Computed values

GGA-PBE gives inverse spinel Mn2FeO4 (Imma) a density of 5.04 g/cm³, a ΔE vs. competing phases of 47 meV/atom, an E_coh per atom of 5.06 eV per atom and a DOS(EF) of 0.33 per eV per atom.
r²SCAN+D4 gives Si₃Br₇ (P1̄) a density of 3.45 g/cm³ and a ΔE vs. competing phases of 168 meV/atom.
GGA-PBE predicts that CrCoB (Pnma) has a magnetization M of 0.00 μB per atom.
r²SCAN gives FrCsSe₂ (I4̄m2) a cell volume per atom of 58.5 A^3/atom.